Crystal & Space group & System & Theory & Result \\
\hline
Rb$_2$CsIrO$_6$ & Fm$\bar{3}$m & - & SevenNet-0 (machine-learned potential) & enthalpy of formation -0.91 eV atom⁻¹ \\
ZrSiC$_2$ & P3m1 & - & DSH & calculated energy band gap 1.44 eV \\
YScSi2 & Amm2 & - & MS-B86bl & D(E) averaged from about 0.2 eV below to about 0.2 eV above E$_F$ 0.518 states/eV per atom; mean Fermi velocity ⟨v$_F$⟩ 4.362 10⁵ m/s \\
ordered W$_{0.375}$Mo$_{0.625}$ & P$\bar{4}$m2 & in the Ta$_3$Mo$_5$ lattice & HSE06 hybrid DFT & calculated energy band gap 0.00 eV \\